{"formula": "InGaZnO4", "sg": "P2/m", "case": "Co on the Ga site, Ga and Zn ordered in rows, charge 0, spin 2, about Cs symmetry, nucleus: In with 6 O at 2.16 to 2.24 Å, 3.66 Å from the atom with the most spin", "xc": "r²SCAN on HSE06 geometries", "¹¹⁵In nuclear quadrupole coupling constant [MHz]": 181, "Voronoi atomic spin population ρ [electrons]": 0.000}
{"formula": "RuO4 adsorbed on hydroxylated α-quartz SiO2(0001) with 9.7 geminal OH groups per nm²", "case": "intact molecule, surface coverage 0.70 nm^-2", "xc": "ωB97M-V//r²SCAN+rVV10", "remark": "the same calculation in r2SCAN+rVV10 missed its lab check", "adsorption energy (negative if bound) [eV]": -0.37}